According to PBEsol, In<sub>2</sub>ZnBaGe (Imm2, orthorhombic) has a formation energy from the elements of -0.3 eV atom⁻¹.